* gaseous NiMe, name: methylnickel: CCSD(T)//ωB97X-D3(BJ) (remark: not checked against measurements) IE_v 8.12 eV, adiabatic ionization potential 8.09 eV, vertical EA 0.41 eV
* gaseous Rh(hfac)(C2H4)2, name: bis(ethylene)(hexafluoroacetylacetonato)rhodium: PBE0-D3(BJ)//ωB97X-D3(BJ) (remark: not checked against measurements) IE_v 8.00 eV, adiabatic ionization potential 7.79 eV, vertical EA 1.18 eV, adiabatic EA 1.61 eV, VDE (anion) 1.96 eV
* gaseous InF2Cl, name: chlorodifluoroindium: ωB97M-V//ωB97X-D3(BJ) (remark: not checked against measurements) IE_v 12.54 eV, adiabatic ionization potential 11.73 eV, vertical EA 1.23 eV, adiabatic EA 2.44 eV, VDE (anion) 3.52 eV
* gaseous ScF2, name: scandium difluoride: PBE0-D3(BJ)//ωB97X-D3(BJ) (remark: not checked against measurements) IE_v 7.20 eV, vertical EA 1.02 eV, adiabatic EA 1.03 eV, VDE (anion) 1.09 eV
* gaseous SiCl2(SH), name: dichloro(sulfanyl)silicon: CCSD(T)//ωB97X-D3(BJ) (remark: not checked against measurements) IE_v 8.56 eV, adiabatic ionization potential 7.36 eV, vertical EA 1.73 eV, adiabatic EA 2.70 eV, VDE (anion) 3.60 eV
* gaseous Ti(OtBu), name: (tert-butoxo)titanium: CCSD(T)//ωB97X-D3(BJ) (remark: not checked against measurements; a ground state's spin is unsure; spin-contaminated) IE_v 6.06 eV, adiabatic ionization energy (rearranged cation) 6.19 eV, vertical EA 0.52 eV, adiabatic EA 0.75 eV
* gaseous Rh(OH), name: hydroxorhodium: ωB97M-V//ωB97X-D3(BJ) (remark: not checked against measurements) IE_v 8.46 eV
* gaseous TiH2Cl, name: chlorodihydridotitanium: ωB97M-V//ωB97X-D3(BJ) (remark: not checked against measurements) IE_v 9.11 eV, adiabatic ionization energy (rearranged cation) 7.41 eV, vertical EA 1.26 eV, adiabatic EA 1.61 eV, VDE (anion) 1.89 eV
* gaseous SiMe2(OMe), name: methoxodimethylsilicon: r2SCAN-D4//ωB97X-D3(BJ) (remark: not checked against measurements) IE_v 7.25 eV, adiabatic ionization potential 6.08 eV, vertical EA 0.18 eV, adiabatic EA 0.78 eV, VDE (anion) 1.36 eV
* gaseous As(OEt), name: ethoxoarsenic: B2GP-PLYP-D3(BJ)//ωB97X-D3(BJ) (remark: not checked against measurements) IE_v 8.05 eV, adiabatic ionization potential 7.77 eV, vertical EA 0.67 eV, adiabatic EA 0.80 eV, VDE (anion) 0.88 eV
* gaseous Se(CF3)2, name: bis(trifluoromethyl)selenium: PBE0-D3(BJ)//ωB97X-D3(BJ) IE_v 10.39 eV
* gaseous ZrF2Cl, name: chlorodifluorozirconium: PBE0-D3(BJ)//ωB97X-D3(BJ) IE_v 8.19 eV